First-principles data

r2SCAN meta-GGA run on Sr2(SeO4)F2 (space group C2/c), at 600 K finished: frequency below which heat is carried (50%) = 59 cm-1, frequency below which heat is carried (90%) = 333 cm-1